First-principles data

When the formation of [AsO$_{3}$(C$_{6}$H$_{5}$O$_{2}$)]²⁻ from [As(C$_{6}$H$_{4}$O$_{2}$)(OH)$_{4}$]⁻ in water with release of H$_{2}$O and H⁺ (ligand, in any protonation state: catecholate) is calculated with PBE0-D3(BJ)/SMD//B3LYP-D4 with no outer waters and a literature proton hydration energy (remark: the same calculation in ωB97M-V/SMD missed its lab check; the method's mean absolute error on like measurements is 4.1 log units), the pKa at 25 °C is 13.2.